Formula & Space group & Case & Functional & Remark & Result \\
\hline
Ni$_{7}$GaP$_{2}$ & I4/mmm & $\mathrm{Va_{Ni}}$[0] (10-fold site), 50-atom cell, μ$_{i}$ = μ$_{i}$(pure element) & r2SCAN & - & defect formation energy 0.96 eV \\
Mn$_{2}$Pt$_{5}$Zn & Pbam & - & r2SCAN & - & magnetization M 1.11 μ_B/atom \\
RaN2 & C2/c & (010) surface, 4.5 Å film & rMS-RPBEl & - & workfunction 1.17 eV \\
Ir$_{2}$CoPt & P4mm & - & PBEsol & - & c$_{12}$ 143.2 GPa; c$_{13}$ 214.2 GPa; c$_{33}$ 447.1 GPa; c$_{44}$ 195.3 GPa; largest atomic spin magnetic moment 1.457 μB; Voigt-Reuss-Hill Poisson ratio ν$_{VRH}$ 0.263 \\
ordered Hf$_{0.4}$Zr$_{0.2}$Ti$_{0.4}$S$_{2}$ & P$\bar{3}$m1 & $\mathrm{Va_{S}}$[0] (site 3 of 5), 45-atom cell, μ$_{i}$ = μ$_{i}$(pure element) & rVV10 & - & defect formation energy 3.99 eV \\
Au$_{13}$Ag$_{3}$ & Amm2 & $\mathrm{Ag_{Au}}$[0] (site 7 of 7), 32 atoms per supercell & PBEsol & - & N(E) within ~0.4 eV of E$_{F}$ 0.287 states/eV per atom \\
NpH$_{3}$ & P$\bar{3}$m1 & $\mathrm{N_{i}}$[0], 48 atoms per supercell & PBEsol & - & largest atomic shift in the host crystal 1.106 Å \\
ordered Mg$_{0.5}$Cd$_{0.5}$Sn$_{2}$O$_{3}$ & Cm & $\mathrm{Va_{O}}$[0] (next to 1 Mg and 3 Sn), 36-atom cell, μ$_{i}$ = μ$_{i}$(pure element) & LDA & doubtful: it includes the strain energy of another functional's geometry & defect formation energy 4.93 eV \\
BaGa2O4 & Ama2 & neutral Ba vacancy, 42-atom cell & HSE06 & - & mean outward relaxation of the nearest neighbours around the defect 0.276 Å; largest atomic shift in the host crystal 1.117 Å \\
CdI2-type CaI2 & P-3m1 & - & rVV10 & - & hole eff. mass (directional harmonic avg.) 0.614 m₀ \\
NaCl-type GaTe (1 1 0) surface & - & slab thickness = 6.1 Å & r2SCAN & - & surface energy σ 0.45 J/m2 \\
PdAg & P$\bar{6}$m2 & $\mathrm{N_{i}}$[0], supercell size: 36 atoms, chemical potential limit: Pd-rich & r²SCAN+SOC & - & defect formation energy 2.03 eV \\
Ta$_{2}$W$_{3}$S$_{10}$ & P1 & $\mathrm{Br_{S}}$ (site 10 of 10), 1 of 20 replaced & HSE06+D3(BJ) & - & N(E) within ~0.4 eV of E$_{F}$ 0.217 states/eV per atom \\
monoclinic LaScTa2O8 & P2, no. 3 & - & MS1 & doubtful & hole eff. mass (directional harmonic avg.) 4.571 m₀ \\
MgPd7As2Te2 & I4/mmm & S substituting for Te, 1 in 4 & PET-MAD-S 1.6 (machine-learned potential) & - & ΔE$_{sub}$ 0.56 eV \\
Hf7TiC6N2 & Cm & neutral C-on-N antisite (site 2 of 2), 32-atom cell & HSE12s & - & N(E) within ~0.4 eV of E$_{F}$ 0.109 states/eV per atom \\